HSE06 run on hexagonal boron nitride, V_B–O_N center, at the measured lattice, charge 0, spin 1, about C2v symmetry, nucleus: B with 3 N at 1.44 to 1.45 Å, 3.7 Å from the atom with the most spin, mean of 2 alike, the lower in isotropic coupling's size of 2 such finished: e²qQ/h for ¹¹B = 3.70 MHz, quadrupolar asymmetry parameter ηQ = 0.01, Voronoi spin population of the atom = 0.007 electrons, net s-electron spin within the atom's projector augmented-wave sphere = 0.002 electrons, Np↑ − Np↓ in the atom's PAW sphere = 0.005 electrons